Simulation summary

Crystal  Symmetry  Theory  Remark  Hole mass (harmonic mean over directions) [m_e]
Bi2ScAlO6  R-3  r²SCAN+rVV10  doubtful  1.104
ScAl4N5  I-4m2  DFT (PBEsol)  doubtful  1.304